Computed values

* gaseous MoCl(OEt), name: chloro(ethoxo)molybdenum: G0W0@ωB97X-D3(BJ)//ωB97X-D3(BJ) (remark: not checked against measurements) vertical ionization energy from occupied level 1 (counted from the HOMO, degenerate levels as one) 7.9 eV, vertical ionization energy from occupied level 2 (counted from the HOMO, degenerate levels as one) 8.3 eV, vertical ionization energy from occupied level 3 (counted from the HOMO, degenerate levels as one) 9.1 eV, vertical ionization energy from occupied level 4 (counted from the HOMO, degenerate levels as one) 10.8 eV, vertical ionization energy from occupied level 5 (counted from the HOMO, degenerate levels as one) 11.1 eV, vertical ionization energy from occupied level 6 (counted from the HOMO, degenerate levels as one) 11.2 eV
* gaseous ScCp2, name: bis(cyclopentadienyl)scandium: G0W0@ωB97X-D3(BJ)//ωB97X-D3(BJ) (remark: not checked against measurements) vertical ionization energy from occupied level 1 (counted from the HOMO, degenerate levels as one) 4.8 eV, vertical ionization energy from occupied level 2 (counted from the HOMO, degenerate levels as one) 8.5 eV, vertical ionization energy from occupied level 3 (counted from the HOMO, degenerate levels as one) 8.8 eV, vertical ionization energy from occupied level 4 (counted from the HOMO, degenerate levels as one) 12.4 eV, vertical ionization energy from occupied level 5 (counted from the HOMO, degenerate levels as one) 12.9 eV, vertical ionization energy from occupied level 6 (counted from the HOMO, degenerate levels as one) 13.2 eV